transition-state theory on r²SCAN+rVV10 (no better than guessing on published processes) predicts that the initial uptake of MoCl5 after the inhibitor hexafluoroacetylacetone (enol) (100 Pa; a full layer wherever it stays) on bare Mo(110) versus amorphous Si3N4 with 4.3 NH2 and 4.3 NH per nm² (precursor at 10 Pa) (remark: this method missed its lab check on sticking probabilities; first steps on ideal surfaces, not a film's selectivity; one patch of a glass that a learned potential made; the slab has a lower form; this approach missed its lab check on selectivity; uptake on Mo(110) is rough; uptake on Si3N4 is rough) has a log10 of the Mo(110)/Si3N4 uptake rate ratio at 250 °C of 4.1.